Calculated properties

Compound, Symmetry, System, Theory, Remark, Total magnetic moment in charge state +3 [Bohr magnetons]
monoclinic HfO₂, "P2₁/c, monoclinic", scandium-nitrogen pair (ScHf–NO), HSE06, N_O–Sc_Hf(+3) has rearranged away from the named sites, 1